Computed values

hexagonal NbNi3 in P63/mmc, no. 194
functional: HSE06
density of states within about 0.4 eV of the Fermi level: 0.341 states/eV per atom

tetragonal Yb2Eu2Bi2O in I4/mmm, no. 139, 1/1 superlattice
functional: PBEsol
remark: 4f moments left out
density of states within about 0.4 eV of the Fermi level: 1.848 states/eV per atom
spin polarisation near the Fermi level: 98.10 %
largest spin moment on one atom: 6.615 μB

trigonal VMoC2 in P3m1, no. 156, 4/4 superlattice
functional: PBEsol
density of states within about 0.4 eV of the Fermi level: 0.604 states/eV per atom

tetragonal ordered LaYMgAl0.5Ga0.5 in P4mm, no. 99, 1/1 superlattice
functional: LDA
density of states within about 0.4 eV of the Fermi level: 0.850 states/eV per atom